First-principles data

compound & case & theory & remark & result \\
\hline
Ta migration along the Σ5 (210)[001] symmetric tilt grain boundary in fcc Cu & - & DFT-r2SCAN & this method missed its lab check & energy penalty for substitutional occupancy by Ta relative to its most stable state there 0.00 eV; energy of substitutional Ta paired with an Cu-site vacancy, relative to the lowest-energy Ta state there 0.02 eV; interstitial or interstitialcy Ta defect energy, with the most stable Ta state there as zero 0.06 eV \\
Ta diffusing along the (11$\bar{2}$1)[1$\bar{1}$00] STGB of hcp Ru & - & RPBE & the same calculation in r2SCAN missed its lab check & energy penalty for substitutional occupancy by Ta relative to its most stable state there 0.00 eV; energy of substitutional Ta paired with an Ru-site vacancy, relative to the lowest-energy Ta state there 1.58 eV \\
Ta diffusion along the coincidence interface of Rh(111) with Si-terminated 3C-SiC(111) & matched at 4:3 surface cells, rotated by 30°, SiC strained by 0.7% and 0.7% & RPBE & the same calculation in r2SCAN missed its lab check; an idealized interface & energy penalty for substitutional occupancy by Ta relative to its most stable state there 0.00 eV; energy of substitutional Ta paired with an Rh-site vacancy, relative to the lowest-energy Ta state there 1.16 eV \\